First-principles data

Formula & Space group & Functional & Result \\
\hline
L10 IrNb & - & GGA-PBEsol & density of states within about 0.2 eV of the Fermi level 0.800 states/eV per atom; mean Fermi velocity 6.256 10⁵ m/s \\
Al3Ir2Mn & P4/mmm & SOGGA & density of states within about 0.2 eV of the Fermi level 0.443 states/eV per atom; spin polarisation near the Fermi level -72.99 %; largest spin moment on one atom 1.618 μB \\